- a-InGaZnO4 at a low density of 5.53 g/cm³, O atom (bonded to 1 In and 2 Ga; 2.92 Å from the defect) at interstitial H (charge -1; as H on metal; nearest metals In at 1.8 Å, In at 2.3 Å, Ga at 3.2 Å, Zn at 3.5 Å and Ga at 3.5 Å): DFT-r2SCAN (remark: not checked against measurements; a learned potential made the glass; usually not the lowest form at this charge; without the cell's charged background, about 0.2 eV higher per unit of positive charge; with the core hole its sign may differ) initial-state O 1s core-level shift (CLS) from the mean O binding energy in the defect-free film 0.30 eV, change in the atom's initial-state O 1s binding energy on introducing the defect -0.40 eV
- amorphous In-Ga-Zn oxide (In:Ga:Zn = 2:1:2), In atom (bonded to 5 O; 3.39 Å from the defect) at an O vacancy (charge +2; the missing O was bonded to 2 In, 1 Ga and 1 Zn; nearest metals Ga at 2.1 Å, Zn at 2.4 Å, In at 2.4 Å, In at 2.6 Å and Ga at 3.2 Å): DFT-r2SCAN (remark: such values missed their lab check, which had only other elements; a learned potential made the glass) nuclear quadrupole interaction constant C_Q(¹¹⁵In) 170 MHz, electric-field-gradient (EFG) asymmetry η 0.23
- clean Mo(110), Mo atom (in Cl2Mo; bonded to 2 Cl, and to 4 Mo of the surface) of the adsorbed product of the step MoCl3* → MoCl2* + Cl* (earlier: MoCl5 dissociates at its bond to Cl, then the fragment gives Cl to the face), adsorption density 0.89 nm⁻²: r2SCAN ΔSCF on r2SCAN+rVV10 geometries (remark: its lab check passed, but had no case like this; the product may have lower forms; less sure for a transition metal in a compound) Mo 3d5/2 binding energy (referenced to the Fermi level, calibrated to one measured line) 227.42 eV, Mo 3d5/2 BE shift from the substrate signal -0.48 eV, initial-state part of BE(Mo 3d5/2) − BE(substrate Mo 3d5/2) -0.28 eV, final-state contribution to the Mo 3d5/2 core-level shift relative to the substrate peak -0.20 eV
- α-quartz SiO2 (#154), As_Si-V_Si associate, charge 0, spin 1/2, about C1 symmetry, nucleus: Si with 4 O at 1.61 to 1.62 Å, 3.12 Å from the atom with the most spin: r2SCAN on HSE06 geometries (remark: the isotropic part lacks core polarization) ²⁹Si a_iso 0.03 MHz, axial spin-dipolar term b of the ²⁹Si A-tensor (A∥ = a_iso + 2b) -0.41 MHz
- Ru(0001), with a quarter layer of O in hcp hollows (2×2), etch step *Ru + *OH + HBr(g) → *Ru-Br + H2O(g) (HBr turning OH into H2O; once the site has reacted with 1 HBr), simulation cell with a 1.01 nm² cross-section parallel to the surface: RPBE//r2SCAN+rVV10 (remark: not checked against measurements; other bonds change too; the reference surface relaxed to a lower form) ΔE_r from isolated reactants to desorbed products -1.13 eV
- α-Al2O3(0001) slab with a fluorinated surface holding 15.3 F per nm², ligand transfer F* + AlCl3 → Cl* + AlFCl2, which hands Cl to a top Al atom (originally bonded to 3 O and 3 F), simulation cell with a 1.37 nm² cross-section parallel to the surface: HSE06-D3(BJ)//r2SCAN+rVV10 (remark: r2SCAN+rVV10 missed its lab check on barriers; a surface atom is also pulled from its site; the product has a lower form) overall energy barrier, desorption included (largest energy rise from any state to any later state) 3.07 eV
- bare anatase-phase TiO2 (101) substrate, surface Ti atom (bonded to 6 O, and to F of the adsorbate; 1.5 Å below the adsorbate-free surface's top heavy atom) beside reacted F2 (split into 2 × F (on Ti)), adsorption density 0.86 nm⁻²: HSE06 ΔSCF on r2SCAN+rVV10 geometries (remark: its lab check passed, but had no case like this; its calibration, in a metal, may not carry over; other products may be lower; less sure for a transition metal in a compound) Ti 2p3/2 XPS peak position on a binding-energy scale zeroed at the adsorbate-free surface's vacuum level and calibrated with one measured line 463.99 eV
- clean Cu(111), bis(cyclopentadienyl)ruthenium adsorbed on a full inhibitor layer of aniline (bound by aniline → C6H6N* + ½ H2; 5.4 per nm²), less one molecule per cell,, cell footprint 1.48 nm²: r2SCAN+rVV10 interatomic distance of the closest molecule–inhibitor hydrogen–hydrogen pair 2.19 angstrom, Ru height of the precursor above the pristine layer's top heavy atom 3.1 angstrom, net Bader charge of the adsorbed molecule 0.01 e